Calculated properties

[DFT (PBEsol)] InGa3AlSb5 in R3m, -1% biaxial strain in the (0001) plane: elastic strain energy = 2.043 meV atom⁻¹, mean biaxial stress (tension positive) = -1.113 GPa